Task: estimate the PBEsol result for tetragonal SrNbIr(1 0 0) surface (P4/nmm, #129) (d_slab = 4.5 Å).
Answer: work function 2.55 eV

Q: What does PBEsol give for orthorhombic MgY6Ru5(0 0 1) surface (Immm, #71) (d_slab = 7.2 Å)?
A: The work function is 3.70 eV.

Task: estimate the AM05 result for tetragonal La2PdO2(1 0 0) surface (I4/mmm, #139) (d_slab = 5.9 Å).
Answer: work function 1.64 eV

Task: estimate the vdW-DF2 result for the (010) surface of Ta3WMo (C2/m) (9.1 Å film).
Answer: work function 4.89 eV

Q: What does PBEsol give for tetragonal gadolinium copper oxide(1 0 0) surface (I4/mmm, #139) (d_slab = 7.7 Å)?
A: The work function is 4.75 eV.

Q: What does r2SCAN+SOC give for the (010) surface of Ba5ZnIn2 (Pbam) (7.1 Å film)?
A: The work function is 2.13 eV.

Task: estimate the HSE06 result for tetragonal Rh4CoAl5(1 0 1) surface (P4/mmm, #123) (d_slab = 11.6 Å).
Answer: work function 3.62 eV

Task: estimate the PBEsol result for a (001)-oriented film of Ca4Sn2N (~7 Å thick, indexed on the ordered crystal's axes, outermost Ca replaced by Mg).
Answer: work function 4.01 eV

Task: estimate the HLE17 result for cubic ZrIrPdAl(1 1 0) surface (F-43m, #216) (d_slab = 9.0 Å).
Answer: work function 4.35 eV

Task: estimate the PBEsol result for a two-dimensional structure of Hf2TiSe6.
Answer: work function 5.26 eV

Task: estimate the r2SCAN result for orthorhombic Ba2In(1 0 0) surface (Pnma, #62) (d_slab = 11.7 Å).
Answer: work function 2.14 eV

Q: What does r2SCAN give for hexagonal Y6PdBi2(10-10) surface (P-62m, #189) (d_slab = 21.7 Å)?
A: The work function is 3.03 eV.

Q: What does vdW-DF3-opt1 give for cubic BaZn(1 1 0) surface (Pm-3m, #221) (d_slab = 5.6 Å)?
A: The work function is 2.62 eV.

Task: estimate the PBEsol result for tetragonal YFeB(1 0 0) surface (P4/nmm, #129) (d_slab = 3.5 Å).
Answer: work function 3.95 eV

Task: estimate the r2SCAN result for a (010) film of Fe2CoPt3 (about 11 Å thick ({110} on the underlying tetragonal axes), with Cu for the outermost Fe).
Answer: work function 4.92 eV

Task: estimate the r2SCAN result for rhombohedral IrRh2Pt(11-20) surface (R-3m, #166) (d_slab = 12.2 Å).
Answer: work function 4.83 eV